{"compound": "BaMg2As2 (0001) [P-3m1]/lanthanum zirconate (110) [Fd-3m]", "method": "r2SCAN+rVV10", "work of separation [J/m²]": 0.876, "shortest nearest-neighbour distance across the interface [Å]": 1.99, "interface dipole (ID) [eV]": 0.821}
{"compound": "Fm-3m NaBr(100) on R-3m NaInSe2(10-14)", "method": "r2SCAN+rVV10", "work of separation [J/m²]": 0.511, "shortest nearest-neighbour distance across the interface [Å]": 2.92, "interface dipole (ID) [eV]": -0.188}
{"compound": "magnesium sulfide (100) [Fm-3m]/BiGaO3 (001) [Pcca]", "method": "r2SCAN+rVV10", "work of separation [J/m²]": 1.00, "shortest nearest-neighbour distance across the interface [Å]": 1.97, "interface dipole (ID) [eV]": -0.00924}
{"compound": "magnesium tungstate (010) [P2/c]/lithium sulfide (111) [Fm-3m]", "method": "r2SCAN+rVV10", "work of separation [J/m²]": 0.415, "shortest nearest-neighbour distance across the interface [Å]": 2.01, "interface dipole (ID) [eV]": 0.181}